Simulation summary

1. MoPt2Ni2 (C2/m): r²SCAN (remark: without LO-TO splitting) maximum zone-center phonon frequency (no LO-TO splitting) 217 cm⁻¹
2. Cs3Ag2Cl2Br3 (I4/mmm), -2% axial strain in the [110] direction: r²SCAN calculated Eg^dir 3.099 eV
3. B2NP (P-4m2): r²SCAN CBM effective mass 0.32 m_0
4. TiCo2In (Fm-3m): r²SCAN (remark: doubtful) density of states within about 0.2 eV of the Fermi energy 0.502 states/eV per atom, average electron speed at the Fermi level 3.518 10⁵ m/s, spin polarization P close to the Fermi level 14.79 %, largest local spin magnetic moment μ_spin 1.012 Bohr magnetons